aqueous [Y(SO4)2(H2O)7]⁻, capped square antiprismatic, singlet, ligand bound by 2 sulfuryl O; ligand, in any protonation state: sulfate
functional: B3LYP-D4/C-PCM with no outer waters
shortest bond length from Y to the ligand's sulfuryl O: 2.356 Å
longest bond length from Y to the ligand's sulfuryl O: 2.482 Å
shortest yttrium–water bond length: 2.377 Å
longest Y–water bond distance: 2.514 Å